| Formula | Symmetry | Functional | Shortest bond length from Ti to its first coordination sphere [angstrom] | Longest Ti bond length in the first coordination shell [angstrom] |
|---|---|---|---|---|
| monoclinic Pb$_{3}$ZrTi$_{2}$O$_{9}$ | Pm | DFT (PBEsol) | 1.752 | 2.243 |